* clean wurtzite ZnO(101̄0) surface, recoil ejection of O from the surface, kick 25° from the outward normal at a random open azimuth to the O atom, which has 3 O-Zn bonds to the surface and is outermost, 1.34 nm² cell at 0 K: r2SCAN molecular dynamics (remark: not checked against measurements; a weaker kick sends it skimming sideways, and might free it in the end) threshold recoil energy 7.68 eV, ratio of the threshold recoil energy to the frozen-atom removal energy 1.23
* reconstructed adsorbate-free β-Ga₂O₃(010), recoil ejection of Ga from the surface, kick 50° from the outward normal at a random open azimuth to the Ga atom, which has 4 Ga-O bonds to the surface and lies 0.29 Å below the highest atom, 1.37 nm² cell at 0 K: r2SCAN molecular dynamics (remark: not checked against measurements; it probably has to squeeze past another atom; a weaker kick sends it skimming sideways, and might free it in the end) threshold recoil energy 20.3 eV, ratio of the threshold recoil energy to the frozen-atom removal energy 1.81
* bare In0.5Ga0.5As(110), recoil ejection of In from the surface, kick 50° from the outward normal at a random open azimuth to the In atom, which has 3 In-As bonds to the surface and lies 0.71 Å below the highest atom, 1.46 nm² cell at 0 K: r2SCAN molecular dynamics (remark: not checked against measurements; may be off, as the trajectory didn't conserve energy well; it passes close to another atom; a weaker kick sends it skimming sideways, and might free it in the end) threshold recoil energy 9.45 eV, ratio of the threshold recoil energy to the frozen-atom removal energy 1.78
* initially bare Cu(111), then modified (added H: 27.3 per nm²), recoil ejection of Cu from the surface, kick along the outward normal to the Cu atom, which has 9 Cu-Cu and 4 Cu-H bonds to the surface and lies 0.98 Å below the highest atom, 0.66 nm² cell at 0 K: r2SCAN molecular dynamics (remark: this method missed its lab check on differences between elements' cohesive energies; may be off, as the trajectory didn't conserve energy well; it probably has to squeeze past another atom) threshold recoil energy (at which the Cu leaves as CuH) 5.87 eV
* reconstructed, unterminated monoclinic ZrO₂ (001), recoil ejection of Zr from the surface, kick along the outward normal to the Zr atom, which has 5 Zr-O bonds to the surface and lies 0.92 Å below the highest atom, 1.07 nm² cell at 0 K: r2SCAN molecular dynamics (remark: not checked against measurements; may be off, as the trajectory didn't conserve energy well; the free atom's calculated spin isn't the real one's; it passes close to another atom) threshold recoil energy (at which the Zr leaves as ZrO2) 12.2 eV
* initially bare Al(110), then modified (added Cl: 2.2 per nm²), recoil ejection of Cl from the surface, kick along the outward normal to the Cl atom, which has 1 Cl-Al bond to the surface and is outermost, 0.90 nm² cell at 0 K: r2SCAN molecular dynamics (remark: this method missed its lab check on differences between elements' cohesive energies) threshold recoil energy 5.01 eV, ratio of the threshold recoil energy to the frozen-atom removal energy 1.32
* rearranged form of amorphous HfO2 with F, then modified (O replaced by 2 F: 3.3 per nm²), recoil ejection of HfF5 from the surface, kick along the outward normal to the group HfF5 as a whole with ligands that it shared with its neighbours, which has 1 Hf-O, 1 Hf-F and 4 F-Hf bonds to the surface and whose Hf lies 2.21 Å below the highest atom, 1.19 nm² cell at 0 K: r2SCAN molecular dynamics (remark: not checked against measurements; it probably comes clear as an ion, and the cost of making it neutral is counted; may be off, as the trajectory didn't conserve energy well; a learned potential made the glass; the threshold for a recoil of one of its atoms alone could be quite different) threshold recoil energy 15.7 eV, ratio of the threshold recoil energy to the frozen-atom removal energy 1.08
* Si0.5Ge0.5(100)-(2×1), with one H on each dimer atom, then modified (H replaced by Cl: 0.8 per nm²), recoil ejection of Cl from the surface, kick along the outward normal to the Cl atom, which has 1 Cl-Si bond to the surface and is outermost, 1.22 nm² cell at 0 K: r2SCAN molecular dynamics (remark: not checked against measurements) threshold recoil energy 4.87 eV, ratio of the threshold recoil energy to the frozen-atom removal energy 1.17
* hydroxylated α-Al2O3(0001), with 15.3 bridging OH per nm², then modified (OH replaced by Cl: 15.3 per nm²), recoil ejection of Al2Cl5 from the surface, kick along the outward normal to the group Al2Cl5 as a whole, which has 2 Al-Cl bonds to the surface and whose Al lies 1.71 Å below the highest atom, 1.37 nm² cell at 0 K: r2SCAN molecular dynamics (remark: not checked against measurements; a weaker kick already tears the group apart; may be off, as the trajectory didn't conserve energy well; it passes close to another atom; a weaker kick sends it skimming sideways, and might free it in the end; the threshold for a recoil of one of its atoms alone could be quite different) threshold recoil energy (at which the Al leaves as Al3Cl9) 3.31 eV
* Ge(100)-(2×1):Cl with one Cl per dimer Ge atom, recoil ejection of Ge from the surface, kick along the outward normal to the Ge atom, which has 4 Ge-Ge bonds to the surface and lies 3.28 Å below the highest atom, 1.28 nm² cell at 0 K: r2SCAN molecular dynamics (remark: this method missed its lab check on differences between elements' cohesive energies; it probably has to squeeze past another atom) threshold recoil energy 10.1 eV, ratio of the threshold recoil energy to the frozen-atom removal energy 1.40
* clean TiN(100) after substituting O for N at 11.2 nm⁻², recoil ejection of TiO from the surface, kick along the outward normal to the group TiO as a whole with ligands that it shared with its neighbours, which has 4 Ti-O and 3 O-Ti bonds to the surface and whose Ti lies 0.88 Å below the highest atom, 0.71 nm² cell at 0 K: r2SCAN molecular dynamics (remark: not checked against measurements; the threshold for a recoil of one of its atoms alone could be quite different) threshold recoil energy (at which the Ti leaves as Ti) 7.14 eV
* pristine tantalum (100) surface, recoil ejection of Ta from the surface, kick along the outward normal to the Ta atom, which has 9 Ta-Ta bonds to the surface and is outermost, 0.87 nm² cell at 0 K: r2SCAN molecular dynamics (remark: this method missed its lab check on differences between elements' cohesive energies) threshold recoil energy 9.37 eV, ratio of the threshold recoil energy to the frozen-atom removal energy 1.05